DFT results

Formula; Symmetry; Method; Remark; Enthalpy of mixing ΔH_mix from the P-6m2 end members BaAlGe and BaAlSi [meV atom⁻¹]
Ba3Al3Si2Ge; R32; optB88-vdW; doubtful: it includes the strain energy of another functional's geometry; -0.176